Calculated properties

compound, space group, functional, modulus of rigidity (G) [GPa], modulus of elasticity [GPa]
tetragonal TaTiSrKN4, P4/nmm, r2SCAN, 49, 126